Simulation summary

Task: estimate the vdW-DF3-opt1 result for CdNbBr4 (space group C2/m) (using the NbCdI4 cell parameters).
Answer: N(E) within ~0.2 eV of E_F 0.668 states/eV per atom

Task: estimate the optB88-vdW result for Ba2Au4ZnGaIn2 (space group C222) (+2% biaxial strain in the (001) plane).
Answer: total energy per atom referenced to zero strain 4.474 meV atom⁻¹ and mean in-plane stress (negative in compression) 1.508 GPa

Q: What does rigid-ion Morse (force field) give for LiFeSn2O6 (space group R3) (remark: not the ground state)?
A: The lowest optical phonon frequency at Γ (imaginary shown as negative) is 167.8 cm-1.

Q: What does PET-MAD-S 1.6 (machine-learned potential) give for HfTi2Ga (space group P4/mmm) (remark: without LO-TO splitting)?
A: The ω_max(Γ) is 259 cm-1.

Q: What does DFT-PBEsol give for In2ScAg3Se6 (space group C2/m)?
A: The directionally averaged hole effective mass (harmonic mean) is 0.705 m₀, the largest normal-mode wavenumber at the simulation cell's Brillouin-zone center is 267.5 cm-1 and the energy relative to the composition-weighted average of AgScSe2 and AgInSe2 in their R-3m forms is 19.23 meV atom⁻¹.

Task: estimate the DFT (r2SCAN) result for RbGeSbBr6 (space group P312) (+2% uniaxial strain along [0001]).
Answer: cell volume per atom 38.9 Å³ per atom

Task: estimate the hybrid DFT (HSE06) result for TiCu2Se3 (space group C2/m) (using the Cu2HfSe3 cell parameters).
Answer: calculated smallest direct gap 1.206 eV

Task: estimate the DD-r2SCANH result for C6N6O3 (space group P63/m) (at 1 GPa).
Answer: calculated band-gap energy 4.81 eV

Task: estimate the DFT-PBEsol result for ordered Mg0.2Zn0.8O (space group I4/m) (remark: without LO-TO splitting).
Answer: ω_max(Γ) 467 cm-1

Q: What does DFT-PBEsol give for IrCoHf2Zr2Si4 (space group C222)?
A: The formation energy is -0.61 eV per atom.

Measurements on unstrained MoN (hexagonal, ordered, P63mc) find a band gap of 0 eV (a metal, no gap).
Task: estimate the DFT-PBEsol result for MoN (space group P63/mmc) (-1.2% biaxial strain in the (10-10) plane).
Answer: calculated band-gap energy 0.00 eV

Measurements on SiO2 (amorphous) at ambient pressure find an electronic permittivity of 2.15 (high-frequency dielectric constant) and a refractive index of 1.46 (infrared).
Q: What does DFT-PBEsol give for SiO2 (space group P21) (at 16 GPa)?
A: The lowest optical phonon frequency at Γ (imaginary shown as negative) is 50.79 cm-1, the average high-frequency dielectric constant is 2.721 and the long-wavelength refractive index n_∞ averaged over polarisation directions is 1.649.